orthorhombic Sb2Se3, Cl substituting for Se, 4c site, 3-fold coordinated by antimony, average site–Sb distance 2.76 Å
functional: DD-RSH-CAM
distance from the Cl atom to its nearest neighbour, Sb (charge +1): 2.74 Å
displacement of the Cl atom from the lattice site (charge +1): 0.17 Å
distance from the Cl atom to its nearest neighbour, Sb (charge -1): 2.64 Å
displacement of the Cl atom from the lattice site (charge -1): 0.15 Å